First-principles data

Task: estimate the MACE-MPA-0 (machine-learned potential) result for orthorhombic PbCo5 (Cmmm).
Answer: lowest optical phonon at the zone centre (negative if imaginary) 30.46 cm⁻¹

Task: estimate the MACE-MPA-0 (machine-learned potential) result for triclinic Hg4CdMgS2Se4 (P1).
Answer: lowest optical phonon at the zone centre (negative if imaginary) 22.41 cm⁻¹

Q: What does SevenNet-0 (machine-learned potential) give for tetragonal Mo4N3 (I4/mmm)?
A: The lowest optical phonon at the zone centre (negative if imaginary) is -142.5 cm⁻¹.

Task: estimate the DFT-LDA result for tetragonal AlPdFe2C (P4/mmm) (remark: doubtful).
Answer: lowest optical phonon at the zone centre (negative if imaginary) 79.97 cm⁻¹

Q: What does GGA-PBEsol give for tetragonal PbV2 (I4/mmm)?
A: The lowest optical phonon at the zone centre (negative if imaginary) is 144.8 cm⁻¹.

Task: estimate the GGA-PBEsol result for trigonal GaInAs2 (P3m1) (on the lattice of InGaP2).
Answer: lowest optical phonon at the zone centre (negative if imaginary) 24.24 cm⁻¹

Task: estimate the PET-OMat-S (machine-learned potential) result for rhombohedral Li2HCl (R-3m) (+1% biaxial strain in the (0001) plane).
Answer: lowest optical phonon at the zone centre (negative if imaginary) 161.6 cm⁻¹

Q: What does GGA-PBEsol give for monoclinic HgNaSe (C2/m)?
A: The lowest optical phonon at the zone centre (negative if imaginary) is 40.04 cm⁻¹.

Q: What does optPBE-vdW give for C15 Ni2Lu?
A: The lowest optical phonon at the zone centre (negative if imaginary) is 108.1 cm⁻¹.

Q: What does DFT-LDA give for trigonal TiAu2F6 (P-31m)?
A: The lowest optical phonon at the zone centre (negative if imaginary) is 17.08 cm⁻¹.

Task: estimate the MACE-MPA-0 (machine-learned potential) result for tetragonal Mn2WGe (P4/mmm).
Answer: lowest optical phonon at the zone centre (negative if imaginary) 88.61 cm⁻¹

Task: estimate the PET-OMAD-S (machine-learned potential) result for monoclinic Ga3In8 (C2/m) (remark: doubtful: it relaxed to a cell whose proportions differ from the given one's by over 8%).
Answer: lowest optical phonon at the zone centre (negative if imaginary) 29.00 cm⁻¹

Q: What does GGA-PBEsol give for tetragonal Hg3CoTi4 (P4/mmm) (remark: doubtful: it relaxed to a cell whose proportions differ from the given one's by over 8%)?
A: The lowest optical phonon at the zone centre (negative if imaginary) is 31.63 cm⁻¹.

Q: What does HSE give for orthorhombic RhNb2 (Fmmm)?
A: The lowest optical phonon at the zone centre (negative if imaginary) is 102.2 cm⁻¹.

Task: estimate the SevenNet-0 (machine-learned potential) result for rhombohedral Pd3CoIr4Sr8 (R3m).
Answer: lowest optical phonon at the zone centre (negative if imaginary) 28.12 cm⁻¹

Q: What does AM05 give for BaPb3S4 (P4/mmm)?
A: The lowest optical phonon at the zone centre (negative if imaginary) is -27.68 cm⁻¹.